formula  space group  functional  calculated widest gap near the Fermi level [eV]  calculated gap between filled and empty levels [eV]
monoclinic Mg$_{3}$Pb$_{4}$Se$_{7}$  C2/m  DFT-HSE06  1.251  1.251